[AM05] Y₆N₅F(010) surface (space group No. 12), 10.3 Å film (remark: doubtful: it includes the strain energy of another functional's geometry): surface energy per unit area = 2.75 J/m²
[r²SCAN] L10 VIr, niobium atom occupying a vanadium lattice site, 1 in 16: substitution energy = 0.03 eV
[TASK] MgHg₂Te₃(100) surface (space group No. 44), 9.2 Å film: E_vac − E_CBM = 3.55 eV
[optB88-vdW] MnNi₅(101̄0) surface (space group No. 189), 3.7 Å film: magnetization M = 1.18 μB/atom
[r²SCAN] CaMg₂Rh (space group No. 63): density of electronic states g(E) within roughly 0.4 eV on either side of the Fermi level = 0.447 states/eV per atom
[OFR2] GaAl₃P₂As₂ (space group No. 38): theoretical max. energy gap near EF = 1.376 eV, theoretical energy separation between the highest filled and lowest empty states = 1.376 eV
[r²SCAN] Ta4FeZn (space group P4/mcc), (101) surface, 5.8 Å film: average nearest-neighbor distance ⟨dNN⟩ = 2.477 Å, slab thickness between the outermost nuclei = 4.416 Å, shortest interatomic distance = 2.321 Å
[HSE] Sr₃Bi₂(112̄0) surface (space group No. 164), 8.4 Å film: E_vac − E_CBM = 3.06 eV
[HLE16] TlCuHfSe₃ (space group No. 63), neutral thallium vacancy defect, 36-atom cell: theoretical max. energy gap near EF = 0.952 eV, theoretical energy separation between the highest filled and lowest empty states = 0.000 eV
[GGA-PBEsol] YAl₆ (space group No. 125), neutral oxygen interstitial, 28-atom cell, Al-rich: defect formation energy = -3.45 eV
[PET-MAD-S 1.6 (machine-learned potential)] Sc₄Rh₈Zn₂CdGa (space group No. 139): transverse elastic wave velocity in the polycrystal = 2.886 km/s, ΘD (elastic) = 387.8 K
[HISS] InGa3PSb3 (space group Amm2): theoretical max. energy gap near EF = 0.970 eV, theoretical energy separation between the highest filled and lowest empty states = 0.970 eV